1. orthorhombic Y₄CuTe₃ (space group Cmmm): HSE06 formation energy -1.18 eV/atom
2. Sr3Ga2O6 (space group R3c): r2SCAN formation energy -2.65 eV/atom
3. orthorhombic Ag₅Hg (space group Cmmm): r2SCAN+rVV10 formation energy -0.01 eV/atom
4. tetragonal Zr₃Cu₄Ge₆ (space group I4/mmm): revTPSS formation energy -0.55 eV/atom
5. Ca2Rh3Ge5 (space group Ibam): r2SCAN formation energy -0.71 eV/atom
6. monoclinic LaSbO (space group P2₁/m): r2SCAN formation energy -2.47 eV/atom
7. tetragonal LaMgSi₂ (space group I4₁/amd): r2SCAN formation energy -0.63 eV/atom
8. monoclinic Ca₂Ni₃O₈ (space group C2/m): r2SCAN+rVV10 formation energy -1.75 eV/atom
9. monoclinic Sc₅Ru (space group C2/m), ISPIN = 1: r2SCAN+rVV10 formation energy -0.20 eV/atom
10. triclinic Y₇Ta₃O₁₈ (space group P1̄): r2SCAN formation energy -3.65 eV/atom
11. Ca2La2O5 (space group Cmce): HSE06 formation energy -3.14 eV/atom
12. orthorhombic Pt₂NiGe (space group Immm), ISPIN = 1: r2SCAN formation energy -0.22 eV/atom
13. orthorhombic Rb₂ZnSnSe₄ (space group Fddd): r2SCAN formation energy -0.99 eV/atom
14. orthorhombic DyNiRh (space group Imma): r2SCAN formation energy -0.65 eV/atom
15. orthorhombic VW₂MnB₄ (space group Pmm2): r2SCAN formation energy -0.55 eV/atom
16. orthorhombic Ag₅Cd₃ (space group Cmmm): r2SCAN+rVV10 formation energy -0.07 eV/atom